DFT results

Crystal  Space group  Functional  Result  observed
tetragonal Mn<sub>2</sub>FeCo  P4/nmm  r2SCAN  average volume per atom 12.3 Å³/atom  -
monoclinic FeSi  P2<sub>1</sub>/c  r2SCAN  ΔE<sub>f</sub> -0.23 eV/atom  FeSi (P213): formation enthalpy -19.2 kcal/mol (298 K, listed as formation energy)
rhombohedral LiCuO<sub>2</sub>  R-3m  spin-polarised G0W0@HSE06 (with r2SCAN+U's spin-orbit coupling added)  CBM spin splitting (G0W0+SOC, HSE06 starting point) 0.00 eV; HSE06+G0W0 band gap with spin-orbit coupling 3.00 eV; HSE06+G0W0+SOC energy of the lowest empty d level relative to the conduction band minimum 0.00 eV  -
cubic Sr<sub>2</sub>NiO<sub>4</sub>  Fd-3m  r2SCAN  ΔE<sub>f</sub> -1.79 eV/atom  -